First-principles data

1. strontium lanthanum aluminum oxide SrLa2AlO (P4/mmm): r2SCAN+rVV10 intraband plasma frequency 3.04 eV, rms electron group velocity at E_F 4.74 ×10⁵ m/s, interconnect figure of merit ρλ 25.9 ×10⁻¹⁶ Ω m², ħω_p,min 2.56 eV, maximum plasma frequency 3.25 eV, product of bulk resistivity and mean free path (ρ_0λ) along the optimal axis 22.8 ×10⁻¹⁶ Ω m²
2. bismuth indium oxide BiInO4 (P2/c): r²SCAN elastic modulus c11 215 GPa, elastic modulus c12 125 GPa, elastic modulus c13 129 GPa, elastic modulus c22 199 GPa, elastic modulus c23 83.1 GPa, elastic modulus c33 241 GPa
3. TaV2Mo6 (P-1): r²SCAN interband contribution to ε_2 at 0.5 eV 66, interband contribution to ε_2 at 0.75 eV 40, interband contribution to ε_2 at 1 eV 37, interband contribution to ε_2 at 1.25 eV 38, interband contribution to ε_2 at 1.5 eV 35, interband contribution to ε_2 at 2 eV 27
4. Cs3NiCl5 (C2/m): r2SCAN+U+rVV10 Ni–Cl nearest-neighbor distance 2.25 Å, Cs–Cl nearest-neighbor distance 3.39 Å
5. barium rhodium copper nitride Ba2RhCuN (P4/mmm): r2SCAN+rVV10 electric field gradient (EFG) V_zz at copper nuclei -0.66 ×10²¹ V/m², asymmetry parameter η of the Cu EFG tensor 0.00, magnitude of the Cu quadrupole coupling constant 3.52 MHz, highest nuclear quadrupole resonance frequency of copper 1.76 MHz, electric field gradient (EFG) V_zz at nitrogen nuclei -3.79 ×10²¹ V/m², asymmetry parameter η of the N EFG tensor 0.00
6. PbFeIO6 (P312): r²SCAN elastic modulus c11 205 GPa, elastic modulus c12 108 GPa, elastic modulus c13 59.4 GPa, elastic modulus c33 109 GPa, elastic modulus c44 39.8 GPa, elastic modulus c15 -16.7 GPa
7. lanthanum cobalt nitride La2CoN3 (Immm): r²SCAN unscreened intraband plasma energy 2.62 eV, lowest of the three principal unscreened plasma energies 0.71 eV, energy of the lowest-lying plasmon 12.02 eV, total solar absorptance of an opaque surface 65 %, visible light transmittance of a 10 nm film 51 %, spectral width of the indefinite-permittivity range 0.72 eV
8. cesium technetium fluoride CsTcF6 (R-3m): r2SCAN shifted to the HSE06 gap ordinary index n_o at 589 nm (E ⊥ c) 1.69, real part of the refractive index for E ∥ c at 589 nm 1.68
9. intermetallic LaInSn6 (P4/mmm): r²SCAN bulk modulus K 54 GPa
10. intermetallic CaCrIn5 (P4/mmm): r²SCAN interband contribution to ε_2 at 3 eV 10, interband contribution to ε_2 at 5 eV 5.0
11. cesium calcium zinc fluoride Cs2CaZnF6 (P-3m1): r²SCAN electron effective mass m* 0.53 m₀
12. intermetallic Hf2Sn (Cmmm): r²SCAN calculated fundamental gap including spin–orbit effects 0.00 eV